Calculated properties

1. Os in P6_3/mmc, #194: GGA-PBEsol product of resistivity and electron mean free path in the ab plane 6.373 10⁻¹⁶ Ω m², ρ × λ parallel to the c axis 4.298 10⁻¹⁶ Ω m²
2. TiB2 in P6/mmm, #191, on the lattice of MgB2: r²SCAN product of resistivity and electron mean free path in the ab plane 23.89 10⁻¹⁶ Ω m², ρ × λ parallel to the c axis 25.07 10⁻¹⁶ Ω m², ν_H 0.069, aggregate compressional wave velocity V_P 10.26 km s⁻¹, transverse sound velocity v_t of the polycrystalline aggregate 6.981 km s⁻¹, Debye characteristic temperature from elastic data 1068 K [observed: unstrained TiB2 (P6/mmm): Poisson's ratio = 0.11 (ceramic, hot pressed), longitudinal speed of sound = 10850 m/s, or 10.85 km/s (ceramic, ultrasonic), transverse speed of sound = 7.31 km/s (typical polycrystalline ceramic, density 4.48 g/cm3), Debye temperature = 1024 K]
3. PtRu3 in P-6m2: GGA-PBEsol product of resistivity and electron mean free path in the ab plane 5.032 10⁻¹⁶ Ω m², ρ × λ parallel to the c axis 11.91 10⁻¹⁶ Ω m²
4. AgCd in Pm-3m, +2.4% uniaxial strain along [111], other dimensions held: GGA-PBEsol product of resistivity and electron mean free path in the ab plane 9.030 10⁻¹⁶ Ω m², ρ × λ parallel to the c axis 8.771 10⁻¹⁶ Ω m², E_strained − E_unstrained 4.553 meV/atom, uniaxial stress (tension positive) 2.972 GPa
5. δ′-NbN in P6_3/mmc, #194: r²SCAN product of resistivity and electron mean free path in the ab plane 28.88 10⁻¹⁶ Ω m², ρ × λ parallel to the c axis 20.10 10⁻¹⁶ Ω m²
6. bcc Rb, -0.8% biaxial strain in the (001) plane: r²SCAN product of resistivity and electron mean free path in the ab plane 26.55 10⁻¹⁶ Ω m², ρ × λ parallel to the c axis 26.56 10⁻¹⁶ Ω m²
7. LiPd in P-6m2, #187: r²SCAN product of resistivity and electron mean free path in the ab plane 9.273 10⁻¹⁶ Ω m², ρ × λ parallel to the c axis 34.86 10⁻¹⁶ Ω m²
8. fcc Al, +1% uniaxial strain along [001]: GGA-PBE product of resistivity and electron mean free path in the ab plane 5.112 10⁻¹⁶ Ω m², ρ × λ parallel to the c axis 4.992 10⁻¹⁶ Ω m², E_strained − E_unstrained 0.424 meV/atom, uniaxial stress (tension positive) 0.829 GPa
9. SrCdSi in P-6m2, #187: GGA-PBE product of resistivity and electron mean free path in the ab plane 28.20 10⁻¹⁶ Ω m², ρ × λ parallel to the c axis 33.51 10⁻¹⁶ Ω m²
10. TaAl in P4/mmm, #123: r²SCAN product of resistivity and electron mean free path in the ab plane 14.80 10⁻¹⁶ Ω m², ρ × λ parallel to the c axis 8.849 10⁻¹⁶ Ω m²
11. HfZrCO in P3m1, #156, on the lattice of HfZrCN: GGA-PBEsol product of resistivity and electron mean free path in the ab plane 33.23 10⁻¹⁶ Ω m², ρ × λ parallel to the c axis 12.56 10⁻¹⁶ Ω m²
12. CsN2 in I4/mmm, on the lattice of CsO2: GGA-PBEsol product of resistivity and electron mean free path in the ab plane 21.36 10⁻¹⁶ Ω m², ρ × λ parallel to the c axis 11.46 10⁻¹⁶ Ω m²
13. body-centered cubic Li, -0.8% biaxial strain in the (001) plane: GGA-PBEsol product of resistivity and electron mean free path in the ab plane 9.425 10⁻¹⁶ Ω m², ρ × λ parallel to the c axis 9.446 10⁻¹⁶ Ω m², E_strained − E_unstrained -0.083 meV/atom, average in-plane normal stress (+ tensile, − compressive) 0.045 GPa
14. Hf2CuAl in I4/mmm, #139, on the lattice of Ti2CuAl: r²SCAN product of resistivity and electron mean free path in the ab plane 6.018 10⁻¹⁶ Ω m², ρ × λ parallel to the c axis 12.05 10⁻¹⁶ Ω m²
15. epsilon-TiH2 in I4/mmm: GGA-PBEsol product of resistivity and electron mean free path in the ab plane 15.72 10⁻¹⁶ Ω m², ρ × λ parallel to the c axis 13.47 10⁻¹⁶ Ω m²
16. infinite-layer CaCuO2, at 20 GPa: r²SCAN product of resistivity and electron mean free path in the ab plane 11.29 10⁻¹⁶ Ω m², ρ × λ parallel to the c axis 490.0 10⁻¹⁶ Ω m²